compound & case & functional & isotropic ¹⁷O hyperfine coupling a [MHz] & axial ¹⁷O hyperfine coupling b (A∥ = a + 2b) [MHz] & quadrupole coupling eQVzz/h of ¹⁷O [MHz] & net spin on the atom (in its Voronoi cell) [electrons] \\
\hline
corundum (alumina) & substitutional Y on the Al site next to substitutional La on the Al site (Y_Al–La_Al), charge +2, spin 1, about C1 symmetry, nucleus: O with 3 Al at 1.88 to 1.97 Å, 1 O at 2.14 Å and 1 Y at 2.52 Å, 7.27 Å from the atom with the most spin & DD-PBE0 on HSE06 geometries & -34.0 & -43.4 & -8.58 & 0.531 \\